{"compound": "(001)-oriented NbO6Sr2Y surface", "space_group": "P21/c, No. 14", "system": "outermost layer O, subsurface 2 Sr, from the bulk band edges", "method": "HSE", "E_vac − E_CBM [eV]": 0.3}
{"compound": "(0001)-oriented GdKS2 surface", "space_group": "R-3m, No. 166", "system": "outermost layer half a plane of K, subsurface S, from the bulk band edges", "method": "HSE", "E_vac − E_CBM [eV]": -0.7}
{"compound": "(101)-oriented scheelite-type O4ScV surface", "system": "outermost layer ScO, subsurface O, from the bulk band edges", "method": "HSE", "E_vac − E_CBM [eV]": 3.5}
{"compound": "(110)-oriented B6O12SZn4 surface", "space_group": "I-43m, No. 217", "system": "outermost layer half a plane of B, subsurface 2 O, from the bulk band edges", "method": "HSE", "E_vac − E_CBM [eV]": 2.8}
{"compound": "Ag2AsPSe4", "space_group": "P1", "system": "(1-10) surface, ending in Se over As, Se and Ag, from the bulk band edges", "method": "r2SCAN+rVV10", "E_vac − E_CBM [eV]": 4.0}
{"compound": "(001)-oriented La2O4Zn surface", "space_group": "C2/m, No. 12", "system": "outermost layer O, subsurface La, from the bulk band edges", "method": "HSE", "E_vac − E_CBM [eV]": 1.8}
{"compound": "(021)-oriented β-O7V2Zn2 surface", "space_group": "C2/m, No. 12", "system": "outermost layer O, subsurface O, from the bulk band edges", "method": "HSE", "E_vac − E_CBM [eV]": 5.2}
{"compound": "(110)-oriented As4BeGe2Zn surface", "space_group": "I-4, No. 82", "system": "outermost layer As, subsurface ZnGe, from the bulk band edges", "method": "r²SCAN", "E_vac − E_CBM [eV]": 4.2}
{"compound": "(010)-oriented β-BaCu4S3 surface", "system": "outermost layer Ba, subsurface 2 S, from the bulk band edges", "method": "r²SCAN", "E_vac − E_CBM [eV]": 2.5}
{"compound": "(001)-oriented CdO10Pb6Te surface", "space_group": "C2221, No. 20", "system": "outermost layer Pb, subsurface half a plane of O and O, from the bulk band edges", "method": "r²SCAN", "E_vac − E_CBM [eV]": 2.9}
{"compound": "(210)-oriented ordered GaAs0.75P0.25 surface", "space_group": "P-43m, No. 215", "system": "outermost layer half a plane of As, subsurface 2 Ga, from the bulk band edges", "method": "r²SCAN", "E_vac − E_CBM [eV]": 3.7}
{"compound": "(100)-oriented K2Mn(SO4)2·2H2O surface", "space_group": "P-1, No. 2", "system": "outermost layer O, subsurface O, O and H, from the bulk band edges", "method": "HSE", "E_vac − E_CBM [eV]": 0.8}